First-principles data

Within DFT-HSE06, Co_{Hf} in monoclinic HfO₂ (spin magnetic moments of 5 and 4 μB in charge states 0 and -1, respectively) (remark: the same atoms are lower as another defect; such energies were too low in their lab check) is found to have an Eem^vert (e⁻ capture, initial q = 0) of 3.60 eV.